## gaseous HfH2Cl2, name: dichlorodihydridohafnium
binary-encounter-Bethe (BEB) theory on Hartree-Fock orbitals with an ωB97M-V threshold results
remark: not checked against measurements; Hartree-Fock's electronic state may differ from DFT's
electron-impact ionization rate coefficient (Maxwellian electrons, kT = 2 eV): 1.6e-16 m³/s
electron-impact ionization rate coefficient (Maxwellian electrons, kT = 3 eV): 1.8e-15 m³/s
electron-impact ionization rate coefficient (Maxwellian electrons, kT = 5 eV): 1.4e-14 m³/s
electron-impact ionization rate coefficient (Maxwellian electrons, kT = 10 eV): 7.6e-14 m³/s

## InGaZnO4 with an amorphous structure, O atom (bonded to 2 Ga and 1 Zn; 3.80 Å from the defect) at interstitial H (charge +1; as a hydroxyl; nearest metals Zn at 2.2 Å, In at 2.5 Å, In at 2.6 Å, Ga at 2.6 Å and In at 2.7 Å)
HSE06 on r2SCAN geometries results
remark: such values missed their lab check; a learned potential made the glass
quadrupole coupling C_Q of ¹⁷O: 4.80 MHz

## hydroxylated monoclinic HfO2(001) surface with a bridging OH density of 7.6 nm⁻², reaction O-H* + (O)2Hf(NMe2)2* → (O)3Hf(NMe2)* + HNMe2 (later ligand exchange; following O-H* + Hf(NMe2)4 → O-Hf(NMe2)3* + HNMe2 and then O-H* + O-Hf(NMe2)3* → (O)2Hf(NMe2)2* + HNMe2; the grafted Hf is bonded to three O of the surface), 1.06 nm² cell
r2SCAN+rVV10 results
remark: may be largely strain
zero-point correction to the reaction energy (to the separated products): -0.05 eV

## Ca2Ir2Si (#15), r2SCAN structure, axes b < c < a
LAK + Boltzmann transport with a constant relaxation time results
remark: the same calculation in r2SCAN missed its lab check on Hall coefficients for a constant mean free path; so anisotropic that a polycrystal's value can lie far from the mean
ordinary weak-field Hall coefficient at 295 K (negative if electron-like) (averaged over directions): 0.738 ×10⁻¹⁰ m³/C